First-principles data

Ba₂HgCu in R3m by AM05 -> heat of formation -0.2 eV/atom
RbLi₂InBr₅Cl in P1 by HSE -> calculated energy gap 4.2 eV
ordered Cd₀.₇₅Hg₀.₂₅Te in R3m by Stillinger-Weber (force field) (remark: without LO-TO splitting) -> highest-frequency Γ mode without LO–TO splitting 202 cm⁻¹
Li₃ScAs₂ in P-3m1 by PET-OMat-S (machine-learned potential) -> heat of formation -0.9 eV/atom
ZnWN₂ in P6₃mc by r2SCAN+SOC -> mean atomic volume 11 A^3/atom
WAg₂Cu in I4/mmm by r2SCAN+SOC -> density of states within about 0.2 eV of the Fermi energy 0.799 states/eV per atom, ⟨v_F⟩ 2.631 10⁵ m/s
Au3In in Pmmn, +1.5% biaxial strain in the (001) plane by HSE -> calculated energy gap 0.0 eV
HgAsP in R3m by HISS -> calculated direct band gap 1.558 eV
AlGa₃SiO₈ in Cm by r²SCAN -> static dielectric constant κ 10
AgMn2GaTe4 in I-42m by MS0 -> average electron effective mass 0.71 m0
bismuth oxysulphide (Bi₂O₂S) in Pnnm, +1% uniaxial strain along [001], other dimensions held by PET-MAD-S 1.6 (machine-learned potential) -> frequency of the lowest Γ-point optical mode (negative values denote imaginary frequencies) 13.15 cm⁻¹
HSbS₂ in C2/m, +0.8% biaxial strain in the (010) plane by HSE06+D3(BJ) -> calculated direct band gap 2.196 eV, strain energy per atom 0.435 meV atom⁻¹, average in-plane stress (σ_xx + σ_yy)/2 (tensile > 0) 0.411 GPa